First-principles data

At the ωB97M-V//ωB97X-D3(BJ) level, the gas-phase dissociation Hf(NMe2)(OH)⁻ → Hf(OH) + NMe2⁻ (remark: not checked against measurements) shows an energy of dissociation at 0 K of 3.43 eV.

According to ωB97M-V//ωB97X-D3(BJ), the gas-phase dissociation RhCp(CO)(OH2)⁻ (in loosely held pieces) → Rh(CO)(OH2) + Cp⁻ (remark: not checked against measurements) has an energy of dissociation at 0 K of 2.17 eV.